DFT results

Task: estimate the harmonic transition-state theory on RPBE//rev-vdW-DF2 result for the reaction Mo(N(CH3)2)* → Mo(CH3NCH2)* + H* on Si-terminated Mo3Si(110) (remark: the barrier may be too low, as DFT didn't follow the whole path).
Answer: log10 of the forward rate constant in s⁻¹ (200 °C) 8.6, log10 of the forward rate constant in s⁻¹ (300 °C) 9.4, log10 of the forward rate constant in s⁻¹ (400 °C) 9.9 and log10 of the backward rate constant in s⁻¹ (300 °C, per site at unit coverages) 13.1

Q: What does DD-r²SCAN give for a carbon vacancy paired with silicon-site phosphorus in 4H-silicon carbide (ground-state configuration in each charge state) (remark: not checked against measurements)?
A: The lowest principal value of the elastic dipole (positive if it expands the crystal) (charge 0) is -19.6 eV, the middle principal value of the elastic dipole (positive if it expands the crystal) (charge 0) is -2.4 eV and the highest principal value of the elastic dipole (positive if it expands the crystal) (charge 0) is 12.7 eV.

Task: estimate the PBEsol + spin-orbit coupling + Landauer transport result for the Σ21 (4-21)[11-2] symmetric tilt grain boundary in bcc W (remark: the same calculation in r2SCAN missed its lab check).
Answer: specific resistance 1.65 fΩ m², mean electron reflection probability 56.5 % and Landauer conductance per area 0.3433 ×10¹⁵ S/m²

Q: What does transition-state theory on r²SCAN+rVV10 give for the reaction O-H* + Hf(MeCp)2Me(OMe) → O-Hf(MeCp)2Me* + MeOH (Hf(MeCp)2Me(OMe) = methoxo(methyl)bis(methylcyclopentadienyl)hafnium) at a full inhibitor layer of (dimethylamino)trimethylsilane (bound by SiMe3(NMe2) + H* → SiC3H9* + C2H7N; 2.5 per nm²), less one molecule per cell, on OH-terminated amorphous HfO$_{2}$ (6.7 OH nm⁻²) (lateral cell area 1.19 nm², under 10 Pa of gas) (remark: not checked against measurements; one patch of a glass that a learned potential made; with estimated vibrations)?
A: The log10 of the net rate per site in s⁻¹, ignoring competing reactions (150 °C) is -11.3, the log10 of the net rate per site in s⁻¹, ignoring competing reactions (250 °C) is -10.2 and the log10 of the net rate per site in s⁻¹, ignoring competing reactions (350 °C) is -9.4.

Q: What does r²SCAN give for the O-O pair (interstitial O) in Cu [Fm-3m] (108-site supercell, 2.54 Å apart, sharing 2 host neighbours, each O beside 6 Cu) (remark: not checked against measurements)?
A: The binding energy (positive if they attract) is 0.344 eV.

Task: estimate the r²SCAN with HSE06 band edges result for interstitial Al in diamond-cubic Ge [Fd-3m] (in the growth that favours it most, with chemical potentials relative to the elements of 0 eV for Al) (remark: an unsure finite-size correction; a lower state may be missing; the defect may not keep this charge in a larger cell; not checked against measurements).
Answer: formation energy with Fermi level at valence band top (charge +2) 2.91 eV

Task: estimate the LC-ωPBE-D3(BJ)/SMD//B3LYP-D4 result for the aqueous cleavage of the Si-N bond of Si(NHSiH3)(NH2)2-NHSiH3 (a cluster model of silicon nitride) by HF (3 further explicit waters, etchant at 1 mol/L, associative path) (remark: this method missed its lab check).
Answer: Gibbs energy of the reactant complex relative to the separated reactants (25 °C) -3.2 kJ/mol, Gibbs energy of the first transition state relative to the separated reactants (Si-F forms, 25 °C) 15.6 kJ/mol, Gibbs energy of the first intermediate relative to the separated reactants (adduct, 25 °C) -45.0 kJ/mol, Gibbs energy of the second intermediate relative to the separated reactants (adduct, 25 °C) 17.3 kJ/mol, Gibbs energy of the third intermediate relative to the separated reactants (adduct, 25 °C) -5.4 kJ/mol and Gibbs energy of the product complex relative to the separated reactants (25 °C) -70.1 kJ/mol

Task: estimate the r²SCAN result for arsenic-site silicon paired with arsenic-site oxygen in zincblende gallium arsenide (charge 0, atom: Si with 4 Ga at 2.34 to 2.40 Å, part of the defect).
Answer: Bader charge of Si (ground state) -0.08 e

Task: estimate the transition-state theory on HSE06-D3(BJ)//r²SCAN+rVV10 result for the etch step (*Si)Si(OH)3 + H2O(g) → *SiH + Si(OH)4(g) (H2O breaking the last Si-Si back bond; once the site has reacted with 2 H2O) on H-terminated Si$_{0.5}$Ge$_{0.5}$(100)-(2×1) with one H per dimer atom (Si site with initial bond lengths Si–O 1.63, 1.64, 1.65 Å and Si–Si 2.36 Å, 2.36 Å bond cleaved, 1.22 nm² cell) (remark: r2SCAN+rVV10 missed its lab check on barriers; one random arrangement of the alloy).
Answer: log10 of the rate of crossing the barrier in s⁻¹ (from the gas at 1 Torr, per free site, 25 °C) -17.5, log10 of the rate of crossing the barrier in s⁻¹ (from the gas at 1 Torr, per free site, 250 °C) -9.3, log10 of the rate of crossing the barrier in s⁻¹ (from the gas at 1 Torr, per free site, 600 °C) -5.0, log10 of the rate constant of crossing the barrier in s⁻¹ (from the adsorbed state, 25 °C) -13.5, log10 of the rate constant of crossing the barrier in s⁻¹ (from the adsorbed state, 250 °C) -2.8 and log10 of the rate constant of crossing the barrier in s⁻¹ (from the adsorbed state, 600 °C) 2.8

Q: What does LC-ωPBE-D3(BJ)/SMD//B3LYP-D4 with no outer waters give for the aqueous conversion of [Cu(C2H3O2)2(H2O)3] (square pyramidal, doublet, ligand bound by 2 carboxyl O) to [Cu(C2H3O2)2(H2O)4] (octahedral, doublet, ligand bound by 2 carboxyl O) (balanced by liquid water; ligand, in any protonation state: acetate) (remark: not checked against measurements)?
A: The standard Gibbs energy change at 25 °C is 15.6 kJ/mol.

Q: What does ωB97M-V//ωB97X-D3(BJ) give for the gas-phase reaction e + SnCl$_{3}$I → SnCl$_{2}$I + Cl⁺ + 2e (remark: not checked against measurements)?
A: The thermochemical threshold energy at 0 K is 16.48 eV.

Q: What does r²SCAN+rVV10 give for the reaction O-H* + RuCp2 → O-Ru(C5H5)* + CpH (RuCp2 = bis(cyclopentadienyl)ruthenium) at a full inhibitor layer of trimethoxy(propyl)silane (bound by Si(nPr)(OMe)3 + H* → SiC5H13O2* + CH4O; 2.8 per nm²) on amorphous SiO2 with 4.1 OH per nm² (1.45 nm² cell) (remark: not checked against measurements; from a constrained structure, not a true saddle; one patch of a glass that a learned potential made; the slab has a lower form)?
A: The transition-state energy (relative to the separated reactants) is 5.03 eV, the activation barrier (from the adsorbed state) is 5.54 eV and the shift of the transition-state energy by the inhibitor (inhibited less uninhibited surface, each at its best site) is 4.44 eV.